DFT results

1. trigonal Zn₂Au₂AgBa (P3̄m1, No. 164): DFT-r2SCAN states at Fermi level with spin-orbit coupling 0.27 per eV per atom
2. monoclinic GaZn₂Pt₈ (C2/m, No. 12): DFT-r2SCAN states at Fermi level with spin-orbit coupling 0.69 per eV per atom
3. YScPt4Al2 (P-6m2): DFT-r2SCAN states at Fermi level with spin-orbit coupling 0.49 per eV per atom, cohesive energy with spin-orbit coupling 5.71 eV/atom
4. Sc2MoIr5B2 (P4/mbm): DFT-r2SCAN states at Fermi level with spin-orbit coupling 0.47 per eV per atom
5. cubic Ta₃CrSr₄O₁₂ (Im3̄m, No. 229): r2SCAN+U states at Fermi level with spin-orbit coupling 0.18 per eV per atom
6. HfZr3Au2 (P4mm): DFT-r2SCAN states at Fermi level with spin-orbit coupling 0.41 per eV per atom
7. tetragonal Rh₂MgSb (P4/mmm, No. 123): DFT-r2SCAN states at Fermi level with spin-orbit coupling 0.31 per eV per atom
8. Sc2NiPt (P4/mmm): DFT-r2SCAN states at Fermi level with spin-orbit coupling 0.61 per eV per atom, cohesive energy with spin-orbit coupling 5.31 eV/atom